Calculated properties

1. intermetallic WCo3 [I4/mmm]: r2SCAN avg. Bader vol. (W) 13.4 Å³, avg. Bader vol. (Co) 10.8 Å³
2. intermetallic Sr3Bi5 [Fdd2]: r2SCAN+rVV10 avg. Bader vol. (Sr) 22.1 Å³, avg. Bader vol. (Bi) 43.6 Å³
3. barium indium gallium sulfide Ba2InGaS5 [Cmc21]: r2SCAN+rVV10 avg. Bader vol. (Ba) 25.6 Å³, avg. Bader vol. (In) 15.8 Å³, avg. Bader vol. (Ga) 12.7 Å³, avg. Bader vol. (S) 29.5 Å³
4. lithium strontium platinum oxide LiSr3PtO6 [R-3c]: r2SCAN avg. Bader vol. (Li) 3.5 Å³, avg. Bader vol. (Sr) 16.1 Å³, avg. Bader vol. (Pt) 11.3 Å³, avg. Bader vol. (O) 14.4 Å³
5. intermetallic FePt2Cu [I4/mmm]: r2SCAN avg. Bader vol. (Fe) 9.6 Å³, avg. Bader vol. (Pt) 17.4 Å³, avg. Bader vol. (Cu) 10.3 Å³
6. rubidium thallium neptunium selenide Rb2TlNpSe4 [P2/m]: r2SCAN+rVV10 avg. Bader vol. (Rb) 28.8 Å³, avg. Bader vol. (Tl) 24.4 Å³, avg. Bader vol. (Np) 21.6 Å³, avg. Bader vol. (Se) 37.0 Å³
7. Li2PtO3 (lithium platinate) [C2/m]: r2SCAN avg. Bader vol. (Li) 3.0 Å³, avg. Bader vol. (Pt) 12.2 Å³, avg. Bader vol. (O) 12.5 Å³
8. intermetallic YAg2Ga [P63/mmc]: r2SCAN avg. Bader vol. (Y) 16.0 Å³, avg. Bader vol. (Ag) 22.5 Å³, avg. Bader vol. (Ga) 20.3 Å³